Calculated properties

Crystal & System & Functional & Remark & Enthalpy at 298 K relative to the separated reactants [kJ/mol] \\
\hline
intermediate in the insertion TiI4(g) + GeH2(g) → Ti(GeH2I)I3(g) & singlet state, old and new bonds both present & ωB97M-V//ωB97X-D3(BJ) & not checked against measurements & -125.6 \\
pre-reactive complex for gas-phase oxygen atom transfer, CoCl2 + N2O -> CoOCl2 + N2 & S = 3/2 & ωB97M-V//ωB97X-D3(BJ) & not checked against measurements & -27.5 \\
intermediate of the gas-phase reaction Ru(C2H5)Cp(CO)2 + C6H5OH → Ru(OC6H5)Cp(CO)2 + C2H6 & singlet, whose only reacting bonds are the old Ru-C and the new H-C, off the path; second reactant: a molecular model of a phenolic hydroxyl; surface modeled: an oxidised carbon mask, or a resist & PBE0-D3(BJ)//ωB97X-D3(BJ) & not checked against measurements & 153.8 \\
an intermediate of the gas-phase ligand exchange Ru(MeCp)2 + AlCl3 → Ru(MeCp)Cl + Al(MeCp)Cl2 & singlet, with both the old and the new bonds & ωB97M-V//ωB97X-D3(BJ) & not checked against measurements & 68.0 \\